Q: What does r²SCAN give for LiCaPt2Si2 in P-3m1?
A: The formation energy is -0.9 eV/atom.